First-principles data

- SiC: 4H-SiC with 3 C added and 1 Si removed, structure af63c3: PBEsol energy from the start -4.39 eV
- Si: silicon with 2 B and 1 F added, and 1 Si removed, in charge state −1, structure 7e2c4e: PBEsol energy from the start -1.56 eV